First-principles data

wurtzite ZnTe (P63mc), -2.4% biaxial strain in the (10-10) plane by N12 → hole mass (harmonic mean over directions) 0.255 m_e, energy relative to the unstrained cell 10.08 meV/atom, mean in-plane stress, positive in tension -2.352 GPa; vs experiment: unstrained ZnTe (zincblende, F-43m): hole mass = 0.65 m_e (300 K)
C<sub>6</sub>H<sub>4</sub>BCl<sub>3</sub>N<sub>2</sub>Se (No. 12), at 4.5 GPa by TASK (remark: doubtful) → hole mass (harmonic mean over directions) 1.857 m_e